Calculated properties

Compound & Case & Functional & Remark & Result \\
\hline
otherwise clean 1 ML Si/Ge(001)-(2×1) & reaction Cl* + H* → HCl(g) (recombinative desorption) at neighbouring atoms of two dimers in one row (Si-Cl and Si-H), 2.56 nm² surface cell & HSE06-D3(BJ)//r2SCAN+rVV10 & r2SCAN+rVV10 missed its lab check on barriers; a state with two lone dangling bonds may have a lower, spin-polarized form; the saddle may be that of another motion & forward activation energy 2.30 eV; reverse barrier from the adsorbed products 0.03 eV; overall energy barrier including desorption (largest rise from any state to a later one) 2.67 eV \\
Si(100) 2×1 with both atoms of every dimer bearing one H & etch step (*Si)2(*SiH)SiH + H2O(g) → (*Si)(*SiH)SiH(OH) + *SiH (H2O breaking the Si-Si back bond), 1.18 nm² surface cell & RPBE//r2SCAN+rVV10 & r2SCAN+rVV10 missed its lab check on barriers & energy barrier from the adsorbed state 1.60 eV; apparent activation barrier relative to the separated reactants 1.71 eV; backward reaction barrier 1.31 eV; overall barrier height, max(E$_j$ − E$_i$) for state j after state i 1.71 eV \\
TiN(111), with a full layer of O in the places of the next N, and H on one O in three, carrying the product of O-H* + MoO2Cl2 → O-MoO2Cl* + HCl & reaction MoO2Cl* + H2 → MoHO2* + HCl, 0.93 nm² cell & rev-vdW-DF2//r2SCAN+rVV10 & not checked against measurements; a structure isn't fully relaxed; includes a surface proton's move & reaction barrier from the adsorbed state 1.42 eV \\
hydrogen-terminated germanium (111) with one Ge-H bond per top-layer atom & etch step (*Ge)3GeH + H2O(g) + H2O(g) → (*Ge)3Ge(OH) + H2(g) + H2O(g) (H2O replacing H, with a second H2O as the proton's relay), 1.25 nm² surface cell & HSE06-D3(BJ)//r2SCAN+rVV10 with a CCSD(T) cluster correction & r2SCAN+rVV10 missed its lab check on barriers & activation energy E$_a$ with respect to the adsorbed reactant state 2.08 eV; transition state energy E$_{TS}$ referenced to the free reactants 1.65 eV; reverse barrier from the adsorbed products 1.95 eV; overall energy barrier (largest increase from any state to a subsequent one, including desorption) 2.08 eV \\
amorphous SiO$_2$ terminated with free OH groups at 1.4 per nm² & etch step (*O)3SiF + HF(g) → (*O)2SiF2 + *OH (HF breaking the Si-O back bond), cleavage of the 1.65 Å bond of the Si initially coordinated by F at 1.58 Å and O at 1.63, 1.63 and 1.65 Å, cell area 1.45 nm² & HSE06-D3(BJ)//r2SCAN+rVV10 & r2SCAN+rVV10 missed its lab check on barriers; one patch of a glass that a learned potential made; one site of one small amorphous model; other bonds change too; the surface is metastable, as it has a lower form & activation energy E$_a$ with respect to the adsorbed reactant state 1.36 eV; transition state energy E$_{TS}$ referenced to the free reactants 0.79 eV; ΔE‡_rev 2.84 eV \\
(0001) surface of β-Si$_3$N$_4$ with 6.0 OH and 6.0 NH groups per square nanometre & reaction O-H* + HfCp2Cl2 → O-Hf(C5H5)Cl2* + CpH (HfCp2Cl2 = dichlorobis(cyclopentadienyl)hafnium), 1.50 nm² supercell & optB88-vdW//r2SCAN+rVV10 & r2SCAN+rVV10 missed its lab check on barriers; the slab has a lower form & reaction barrier from the adsorbed state 1.59 eV; ΔE$_{TS}$ (vs. separated reactants) 0.70 eV \\
a-HfO$_2$ with a surface OH coverage of 6.7 per nm² & reaction Hf(NEtMe)4 → HfC12H32N4(H)* (in which the surface's O-H bond parts, with what it took from the surface in brackets; Hf(NEtMe)4 = tetrakis(ethylmethylamido)hafnium) at a full inhibitor layer of aniline (bound by aniline + OH* → C6H6N* + H2O; 4.2 per nm²), less one molecule per cell,, 1.19 nm² supercell & r2SCAN+rVV10 & not checked against measurements; crowded by its periodic images; one patch of a glass that a learned potential made & reaction barrier from the adsorbed state 0.17 eV \\
bare W(110) & reaction SiH3(nBu) → C4H11Si* + H* (by C-H scission; SiH3(nBu) = butylsilane), 1.13 nm² cell & rev-vdW-DF2//r2SCAN+rVV10 & r2SCAN+rVV10 missed its lab check on barriers; a lower path may exist & reaction barrier from the adsorbed state 0.79 eV; ΔE$_{TS}$ (vs. separated reactants) -2.24 eV \\
clean GaN(10$\bar{1}$0) surface & etch step (*N)2(*NCl)GaCl → the surface without it + GaCl(g) (GaCl leaving; once the site has reacted with 1 Cl2), 0.99 nm² surface cell & rev-vdW-DF2//r2SCAN+rVV10 & not checked against measurements; a spin crossing wasn't calculated; it's only for a move to another site; the saddle may be that of another motion & reaction barrier height 3.18 eV; overall energy barrier (largest increase from any state to a subsequent one, including desorption) 5.72 eV \\
amorphous Al2O3 & reaction Al-O + H2O → Al-OH + H-O of one molecule with one Al-O bond, at one 1.78 Å bond picked as typical, with the attacked Al bonded to 5 O, and the leaving O to 3 Al at angles of 129° and 136° to the bond & PBE0-D3(BJ) on r2SCAN+rVV10 geometries & barely checked against measurements; a learned potential made the glass; other bonds change too; probably about 0.2 eV too low, to judge by coupled cluster on molecules; the search is unsure in glasses with a metal; includes the molecule's move from another atom, where it may react more easily; the attacked bond doesn't fully break; a higher saddle may lie on the way & activation energy relative to the molecule's lowest-energy state next to the bond 1.42 eV \\